First-principles data

InB5P6 (space group Amm2)
functional: GGA-PBE
density of electronic states g(E) within roughly 0.4 eV on either side of the Fermi level: 0.095 states/eV per atom

WMo₇N₈ (space group P6̄m2, no. 187)
functional: r²SCAN
density of electronic states g(E) within roughly 0.4 eV on either side of the Fermi level: 0.371 states/eV per atom

HfSeTe (space group P3m1, no. 156)
functional: GGA-PBEsol
density of electronic states g(E) within roughly 0.4 eV on either side of the Fermi level: 0.180 states/eV per atom

HfNbO4 (space group Pmmn), at 8 GPa
functional: BLYP
remark: doubtful
density of electronic states g(E) within roughly 0.4 eV on either side of the Fermi level: 0.531 states/eV per atom

Cr₂WMoN₄ (space group P3m1, no. 156), biaxial ε∥ = -3.6%, (0001) plane
functional: r²SCAN
remark: doubtful
density of electronic states g(E) within roughly 0.4 eV on either side of the Fermi level: 0.514 states/eV per atom

ZnC₁₂ (space group P6/mmm, no. 191), at the lattice parameters of LiC₁₂
functional: rev-vdW-DF2
density of electronic states g(E) within roughly 0.4 eV on either side of the Fermi level: 0.164 states/eV per atom

W3MoTe8 (space group Pm), at 4 GPa
functional: GGA-PBEsol
density of electronic states g(E) within roughly 0.4 eV on either side of the Fermi level: 0.312 states/eV per atom

Ti2Pt3Se10 (space group P-3m1), -2.4% biaxial strain in the (0001) plane
functional: optB88-vdW
density of electronic states g(E) within roughly 0.4 eV on either side of the Fermi level: 0.285 states/eV per atom

RhIrO₄ (space group Pmn2₁, no. 31), [100] axis strained by +2.25%, remaining dimensions unchanged
functional: GGA-PBEsol
density of electronic states g(E) within roughly 0.4 eV on either side of the Fermi level: 0.527 states/eV per atom
E_strained − E_unstrained: 9.419 meV atom⁻¹
applied uniaxial stress (σ > 0 for tension): 13.16 GPa

Ge₄TeS₃Se₄ (space group P3m1, no. 156), at the lattice parameters of Pt₄TeS₃Se₄
functional: GGA-PBE
density of electronic states g(E) within roughly 0.4 eV on either side of the Fermi level: 0.410 states/eV per atom

Hf₂TiN₃ (space group P3̄m1, no. 164)
functional: LDA
density of electronic states g(E) within roughly 0.4 eV on either side of the Fermi level: 0.344 states/eV per atom

Co3S4 (space group Fd-3m), -0.75% uniaxial strain along [001]
functional: GGA-PBE
density of electronic states g(E) within roughly 0.4 eV on either side of the Fermi level: 0.607 states/eV per atom

Hf₃Al₃C₅ (space group P6₃/mmc, no. 194), pressure: 6 GPa
functional: GGA-PBE
density of electronic states g(E) within roughly 0.4 eV on either side of the Fermi level: 0.081 states/eV per atom

WFeCo2P2 (space group Pmc21), -4.5% biaxial strain in the (001) plane
functional: GGA-PBE
density of electronic states g(E) within roughly 0.4 eV on either side of the Fermi level: 0.687 states/eV per atom
spin polarization near the Fermi level: -11.34 %
largest on-site spin moment: 1.984 μ_B
average in-plane stress (σxx + σyy)/2 (tensile > 0): -18.74 GPa

Mo₃Ru₃Al₅ (space group Cm, no. 8), biaxial ε∥ = -2.4%, (001) plane
functional: GGA-PBE
density of electronic states g(E) within roughly 0.4 eV on either side of the Fermi level: 0.704 states/eV per atom

RuCoNiAl₆ (space group P3̄m1, no. 164), +2% (0001) biaxial strain, out-of-plane dimension fixed
functional: GGA-PBEsol
density of electronic states g(E) within roughly 0.4 eV on either side of the Fermi level: 0.535 states/eV per atom
average in-plane stress (σxx + σyy)/2 (tensile > 0): 5.093 GPa

AgSbAsI (space group Pmc2₁, no. 26)
functional: SCAN
density of electronic states g(E) within roughly 0.4 eV on either side of the Fermi level: 0.314 states/eV per atom

WMo₂ReSe₈ (space group P6̄m2, no. 187)
functional: LDA
density of electronic states g(E) within roughly 0.4 eV on either side of the Fermi level: 0.259 states/eV per atom

Co8Sb3As (space group P4mm)
functional: GGA-PBEsol
density of electronic states g(E) within roughly 0.4 eV on either side of the Fermi level: 1.359 states/eV per atom
spin polarization near the Fermi level: -38.69 %
largest on-site spin moment: 1.135 μ_B

Sr₅Si₃ (space group I4/mcm, no. 140)
functional: GGA-PBEsol
remark: doubtful
density of electronic states g(E) within roughly 0.4 eV on either side of the Fermi level: 0.489 states/eV per atom

HfNb₃S₈ (space group C2/m, no. 12)
functional: rev-vdW-DF2
density of electronic states g(E) within roughly 0.4 eV on either side of the Fermi level: 0.466 states/eV per atom

TiNb₃Al₂C₂ (space group P3̄m1, no. 164), biaxial ε∥ = +2%, (0001) plane
functional: GGA-PBE
density of electronic states g(E) within roughly 0.4 eV on either side of the Fermi level: 0.410 states/eV per atom
E_strained − E_unstrained: 10.95 meV atom⁻¹
average in-plane stress (σxx + σyy)/2 (tensile > 0): 6.031 GPa

Zr3W2Si3 (space group P63/mcm)
functional: GGA-PBEsol
density of electronic states g(E) within roughly 0.4 eV on either side of the Fermi level: 0.540 states/eV per atom

TaMo5N6 (space group P-6m2)
functional: GGA-PBE
density of electronic states g(E) within roughly 0.4 eV on either side of the Fermi level: 0.518 states/eV per atom